{"compound": "BaLa2Mg3", "space_group": "P4/mmm, no. 123", "method": "DFT (r2SCAN)", "absorption of a small sphere in water (400 to 700 nm) [μm²/μm³]": 24, "absorption of a small sphere in water (700 to 1350 nm) [μm²/μm³]": 6.3}